Calculated properties

crystal & symmetry & case & method & remark & result \\
\hline
orthorhombic Sc$_{2}$Mo$_{3}$O$_{12}$ & - & Mg$_{\mathrm{Sc}}$ center & r2SCAN with HSE06 band edges & - & (0/-1) level relative to the valence band maximum 1.23 eV; (0/-1) level's depth below the conduction band minimum 3.91 eV \\
Li4SeO5 & C2/c & O vacancy, site 8f at 0.18 0.33 0.66 & r2SCAN with HSE06 band edges & further charges may be stable & (+2/+1) level relative to the valence band maximum 2.20 eV; (+2/+1) level's depth below the conduction band minimum 2.61 eV; (+1/0) level relative to the valence band maximum 2.38 eV; (+1/0) level's depth below the conduction band minimum 2.43 eV \\
GaAs & - & (Te$_{\mathrm{As}}$ + V$_{\mathrm{As}}$) complex & hybrid DFT (HSE06) & the host may rearrange around Te_As–v_As(0); Te_As–v_As can rearrange into a lower defect & (+2/0) level relative to the valence band maximum 0.51 eV; (+2/0) level's depth below the conduction band minimum 0.84 eV \\
tetragonal BaDy$_{2}$PdO$_{5}$ & P4/mbm & N$_{\mathrm{O}}$ center, Wyckoff position 8k (0.36, 0.86, 0.26) & hybrid DFT (HSE06) & 4f levels left out & (+1/0) level relative to the valence band maximum 0.83 eV; (+1/0) level's depth below the conduction band minimum 3.06 eV; (0/-1) level relative to the valence band maximum 1.64 eV; (0/-1) level's depth below the conduction band minimum 2.24 eV \\
monoclinic Y$_{2}$ZnO$_{4}$ & C2/m & H$_{\mathrm{i}}$ center & hybrid DFT (HSE06) & - & (+1/-1) level relative to the valence band maximum 2.88 eV; (+1/-1) level's depth below the conduction band minimum 1.75 eV \\
fischesserite Ag$_{3}$AuSe$_{2}$ & - & Au$_{\mathrm{i}}$ center & hybrid DFT (HSE06) & - & (+1/0) level relative to the valence band maximum 0.89 eV; (+1/0) level's depth below the conduction band minimum 0.00 eV \\
tetragonal Ag$_{2}$BeSiS$_{4}$ & I$\bar{4}$ & P$_{\mathrm{Si}}$ center & hybrid DFT (HSE06) & further charges may be stable & (+1/-1) level relative to the valence band maximum 2.21 eV; (+1/-1) level's depth below the conduction band minimum 1.17 eV; (-1/-3) level relative to the valence band maximum 3.22 eV; (-1/-3) level's depth below the conduction band minimum 0.16 eV \\
tetragonal BeCdSi$_{2}$P$_{4}$ & I$\bar{4}$ & V$_{\mathrm{P}}$ center & hybrid DFT (HSE06) & - & (+1/0) level relative to the valence band maximum 0.67 eV; (+1/0) level's depth below the conduction band minimum 1.38 eV; (0/-1) level relative to the valence band maximum 1.23 eV; (0/-1) level's depth below the conduction band minimum 0.83 eV \\